Li3Zn2SbO6 (C2/m), carriers: electrons by a thermal average over PBEsol's bands (fitted to HSE06's) → electrons' conductivity mass on HSE06's bands 0.430 mₑ
Cd1 Na2 O4 Si1 (I-42m) by a thermal average over PBEsol's bands (fitted to HSE06's) → electrons' conductivity mass on HSE06's bands 0.420 mₑ